Simulation summary

- (010)-oriented orthorhombic ordered Hf₀.₅Ti₀.₅O₂ surface (P2₁2₁2), 5.1 Å film: DFT-PBEsol ionization potential 6.8 eV
- cubic europium monoxide (Fm3̄m): DFT (LDA) (remark: doubtful) mean density of states in a window of roughly ±0.2 eV centred on EF 0.227 states/eV per atom, DOS spin polarization near EF 87.51 %